- YbRuO3 in Pnma: MACE-MPA-0 (machine-learned potential) bulk modulus 196 GPa
- LiSmPd₂P₂ in P-3m1, No. 164: r2SCAN+SOC magnetic moment 0.91 μB/atom
- ScCuZnAl in F-43m, No. 216: DFT-LDA volume 14.4 Å³/atom
- chalcopyrite copper gallium sulfide in I-42d, No. 122, uniaxially strained by +0.75% along [100]: DFT-LDA calculated band gap 1.01 eV [observed: unstrained CuGaS2 (chalcopyrite, I-42d): band gap 2.5 eV (298 K, direct)]
- Li3MgMo2Pd18 in I4mm: SevenNet-0 (machine-learned potential) formation energy -0.29 eV/atom
- Ta₇Pd₆ in R-3m, No. 166, at the lattice parameters of Ta₇Ni₆: DFT (PBEsol) bulk modulus 425 GPa
- ordered Cs₀.₅K₀.₅HCl₂ in I422, No. 97: SCAN electron effective mass 0.44 m_e
- ordered Si₀.₅Ge₀.₁Sn₀.₄ in R3m, No. 160, +1% biaxial strain in (10-10), no Poisson relaxation: DFT (PBEsol) density of states within about 0.2 eV of the Fermi level 0.027 states/eV per atom, energy relative to the unstrained cell 2.321 meV/atom, mean in-plane stress, positive in tension 1.492 GPa